Simulation summary

Compound	Space group	Case	Method	Result
orthorhombic VZnHgGa	Pmma	-	HSE06	N(E) within ~0.4 eV of EF 0.256 states/eV per atom
V2MoO8	C2/m	-	LDA	N(E) within ~0.4 eV of EF 0.165 states/eV per atom
Sn4Si3	R3m	-	rev-vdW-DF2	N(E) within ~0.4 eV of EF 0.122 states/eV per atom
monoclinic Au8Ag3	C2/m	-1.5% biaxial strain in the (001) plane	r2SCAN	N(E) within ~0.4 eV of EF 0.253 states/eV per atom; strain-induced change in total energy 2.888 meV per atom; average in-plane stress (tensile positive) -1.640 GPa